Calculated properties

rutile SnO₂, Nᵢ migration, path: the lowest for long-range travel along one line, charge +1 / DFT-PBEsol (remark: a change of spin could lower the barrier; a rival form or path lies close; the supercell may bias an open shell's anisotropy; not checked against measurements) / slope of migration energy vs. tensile biaxial strain in the (001) plane: 10 meV/% / smallest signed change in migration barrier per unit tensile strain over all orientations, uniaxial stress along [100]: -5 meV/% / maximum strain derivative of the migration barrier over orientations, uniaxial stress along [100] (tensile strain positive): 9 meV/%
isolated Ru adatom on clean anatase TiO₂(101) / HSE06+D3(BJ)//r2SCAN+rVV10 (remark: the same calculation in r2SCAN+rVV10 missed its lab check on metal adatoms; it lies within the top layers, so is no ordinary adatom) / E_ads (vs. isolated atom, negative = bound): -2.511 eV
BN (#216), nearest-neighbor Ti_B–V_B pair, most stable configuration on the diffusion path / DFT-r2SCAN (remark: not checked against measurements) / Ω_rel for q = -2 with EF at the valence-band maximum: 11.8 Å³ / defect relaxation volume in charge state -2 at EF = E_CBM: 10.7 Å³
alpha-Al2O3 (R-3c), C on O's site next to N on O's site, charge +2, C1 symmetry, local vibrational mode: the highest of 2, shared by the defect's C and N / DFT-r2SCAN (remark: its lab check passed, but had no case like this) / isotopic shift in harmonic frequency on replacing the defect's ¹⁴N with ¹⁵N: -15.0 cm⁻¹ / Δω_harm (¹²C→¹³C at defect C): -23.7 cm⁻¹